First-principles data

Crystal & Space group & Case & Theory & Remark & Result \\
\hline
monoclinic HfO2 & P21/c & Si on Hf's site next to interstitial Cu, charge +2, spin 1/2, about C1 symmetry, nucleus: Si with 5 O at 1.65 to 1.84 Å and 1 Cu at 2.52 Å, part of the defect, 2.52 Å from the atom with the most spin & DFT-HSE06 & - & net spin within the atom's Voronoi cell -0.004 electrons; site-projected net spin of s character (PAW sphere) -0.001 electrons; site-projected net spin of p character (PAW sphere) -0.002 electrons; integrated d spin density inside the atomic PAW sphere -0.001 electrons \\
4H-SiC & P6$_3$mc & B$_\text{C}$-Mg$_\text{Si}$ pair, 4H polytype, charge 0, spin 1/2, on the hexagonal site of Si and the quasi-cubic site of C, about C1 symmetry, nucleus: Si with 4 C at 1.86 to 1.88 Å, 1.86 Å from the atom with the most spin & r2SCAN on HSE06 geometries & this charge is never the stable one & net spin within the atom's Voronoi cell 0.000 electrons \\
zinc-blende SiGe & F-43m & P on Ge's site next to Sb on Si's site, an ordered alloy, charge +1, spin 1/2, about C3v symmetry, nucleus: P with 3 Si at 2.29 Å and 1 Sb at 2.76 Å, part of the defect and with the most spin & PBEsol on HSE06 geometries & - & net spin within the atom's Voronoi cell 0.198 electrons \\
GaP & - & point defect Si$_\text{P}$, charge 0, spin 1/2, about Cs symmetry, nucleus: Ga with 3 P at 2.35 to 2.39 Å and 1 Si at 2.37 Å, 2.37 Å from the atom with the most spin, mean of 2 alike & DFT-HSE06 & probably depends on the cell's size; sensitive to the k-mesh & net spin within the atom's Voronoi cell 0.017 electrons; site-projected net spin of s character (PAW sphere) -0.001 electrons; site-projected net spin of p character (PAW sphere) 0.013 electrons; integrated d spin density inside the atomic PAW sphere 0.008 electrons \\
α-Al2O3 & R-3c & Cl on O's site next to F on O's site, charge +1, spin 1/2, about C1 symmetry, nucleus: F with 2 Al at 1.77 to 1.81 Å, part of the defect, 2.51 Å from the atom with the most spin & DFT-HSE06 & this charge is never the stable one & net spin within the atom's Voronoi cell 0.148 electrons; site-projected net spin of s character (PAW sphere) 0.014 electrons; site-projected net spin of p character (PAW sphere) 0.041 electrons \\
cubic diamond (C) & - & Be$_\text{C}$-Ge$_\text{C}$ pair, charge -1, spin 1/2, about C3v symmetry, nucleus: C with 3 C at 1.51 to 1.52 Å and 1 Ge at 1.80 Å, 1.8 Å from the atom with the most spin, mean of 3 alike & r2SCAN on HSE06 geometries & - & net spin within the atom's Voronoi cell 0.024 electrons \\
GaAs & - & Si$_\text{As}$-V$_\text{As}$ pair, charge +1, spin 1/2, about Cs symmetry, nucleus: Ga with 3 As at 2.40 Å, 4.34 Å from the atom with the most spin, mean of 2 alike & r2SCAN on HSE06 geometries & this charge is never the stable one & net spin within the atom's Voronoi cell 0.082 electrons \\
wurtzite GaN & P63mc & Fe on Ga's site next to In on Ga's site, charge 0, spin 5/2, about Cs symmetry, nucleus: Ga with 4 N at 1.94 to 1.96 Å, 3.19 Å from the atom with the most spin, mean of 2 alike & DD-PBE0 on HSE06 geometries & - & net spin within the atom's Voronoi cell 0.010 electrons \\
cassiterite (SnO$_2$) & - & point defect Mo$_\text{Sn}$, charge 0, spin 1, about C2h symmetry, nucleus: Mo with 6 O at 2.01 to 2.06 Å, part of the defect and with the most spin & DFT-HSE06 & - & net spin within the atom's Voronoi cell 1.619 electrons; site-projected net spin of s character (PAW sphere) 0.008 electrons; site-projected net spin of p character (PAW sphere) -0.001 electrons; integrated d spin density inside the atomic PAW sphere 1.490 electrons; f-orbital spin population in the atom's PAW sphere 0.002 electrons \\
alpha-quartz GeO2 & P3121 & F on O's site next to Si on Ge's site, charge 0, spin 1/2, about C1 symmetry, nucleus: Si with 1 F at 1.60 Å and 3 O at 1.60 to 1.62 Å, part of the defect, 3.58 Å from the atom with the most spin & r2SCAN on HSE06 geometries & this charge is never the stable one & net spin within the atom's Voronoi cell 0.002 electrons \\
InP & - & point defect In$_\text{P}$, charge 0, spin 1, about C3v symmetry, nucleus: In with 4 In at 2.65 to 2.79 Å, part of the defect and with the most spin & r2SCAN on HSE06 geometries & - & net spin within the atom's Voronoi cell 0.548 electrons \\
A-La$_2$O$_3$ & - & Hf$_\text{La}$-Hf$_\text{La}$ pair, charge -1, spin 1/2, about C1 symmetry, nucleus: La with 7 O at 2.35 to 3.13 Å, 3.65 Å from the atom with the most spin & PBEsol on HSE06 geometries & this charge is never the stable one; the cell is far too small for this state & net spin within the atom's Voronoi cell 0.124 electrons \\
β-Ga$_2$O$_3$ & - & point defect C$_\text{O}$, charge -1, spin 1/2, on the O site with 3 Ga at a mean 1.87 Å, about Cs symmetry, nucleus: C with 3 Ga at 1.87 to 1.90 Å, part of the defect and with the most spin & r2SCAN on HSE06 geometries & - & net spin within the atom's Voronoi cell 0.810 electrons \\
β-Si3N4 & P63/m & Re on Si's site, charge +2, spin 1/2, about Cs symmetry, nucleus: Si with 4 N at 1.70 to 1.80 Å, 3.09 Å from the atom with the most spin, mean of 2 alike & r2SCAN on HSE06 geometries & - & net spin within the atom's Voronoi cell 0.010 electrons \\
alpha-quartz SiO2 & P3221 & As on Si's site next to S on O's site, charge 0, spin 1/2, about C1 symmetry, nucleus: Si with 4 O at 1.61 to 1.62 Å, 3.96 Å from the atom with the most spin & PBEsol on HSE06 geometries & - & net spin within the atom's Voronoi cell 0.003 electrons \\
m-ZrO$_2$ & - & point defect W$_\text{Zr}$, charge 0, spin 1, about C1 symmetry, nucleus: W with 7 O at 2.02 to 2.20 Å, part of the defect and with the most spin & PBEsol on HSE06 geometries & - & net spin within the atom's Voronoi cell 1.345 electrons \\
wurtzite zinc monoxide & P63mc & Tc dopant on a Zn site, charge +1, spin 2, about Cs symmetry, nucleus: Tc with 5 O at 2.05 to 2.19 Å, part of the defect and with the most spin & PBEsol on HSE06 geometries & - & net spin within the atom's Voronoi cell 2.936 electrons \\
ZrSiO$_4$ & I4$_1$/amd & F$_\text{O}$-V$_\text{O}$ pair, charge 0, spin 1/2, about Cs symmetry, nucleus: Zr with 6 O at 2.11 to 2.27 Å and 1 F at 2.28 Å, 3.07 Å from the atom with the most spin & r2SCAN on HSE06 geometries & this charge is never the stable one & net spin within the atom's Voronoi cell 0.234 electrons \\
Si & - & Bi$_\text{Si}$-Se$_\text{Si}$ pair, charge 0, spin 1/2, about C3v symmetry, nucleus: Si with 3 Si at 2.33 to 2.34 Å and 1 Se at 2.44 Å, with the most spin, mean of 3 alike & PBEsol on HSE06 geometries & probably depends on the cell's size & net spin within the atom's Voronoi cell 0.081 electrons \\
HfZrO$_4$ & Pc & La$_\text{Zr}$-Si$_\text{Hf}$ pair, polar orthorhombic phase, Hf and Zr in alternate (001) planes, charge 0, spin 1/2, about C1 symmetry, nucleus: Si with 4 O at 1.66 to 1.70 Å, part of the defect, 2.81 Å from the atom with the most spin & DFT-HSE06 & a lower, rearranged state exists & net spin within the atom's Voronoi cell -0.002 electrons; site-projected net spin of p character (PAW sphere) -0.001 electrons; integrated d spin density inside the atomic PAW sphere -0.001 electrons \\
rutile TiO2 & P42/mnm & Cr on Ti's site, charge -1, spin 3/2, about D2h symmetry, nucleus: Cr with 6 O at 1.98 to 2.00 Å, part of the defect and with the most spin & r2SCAN on HSE06 geometries & - & net spin within the atom's Voronoi cell 2.739 electrons \\
diamond-cubic Ge & Fd-3m & C on Ge's site next to S on Ge's site, at the measured lattice, charge +1, spin 1/2, about C3v symmetry, nucleus: Ge with 4 Ge at 2.44 to 2.46 Å, 3.52 Å from the atom with the most spin, mean of 3 alike & DFT-HSE06 & - & net spin within the atom's Voronoi cell 0.037 electrons; site-projected net spin of s character (PAW sphere) 0.004 electrons; site-projected net spin of p character (PAW sphere) 0.021 electrons; integrated d spin density inside the atomic PAW sphere 0.001 electrons \\
HfSiO4 & I41/amd & F on O's site next to N on O's site, charge +1, spin 1/2, about Cs symmetry, nucleus: Si with 3 O at 1.62 to 1.63 Å and 1 N at 1.74 Å, 1.74 Å from the atom with the most spin & r2SCAN on HSE06 geometries & - & net spin within the atom's Voronoi cell 0.010 electrons \\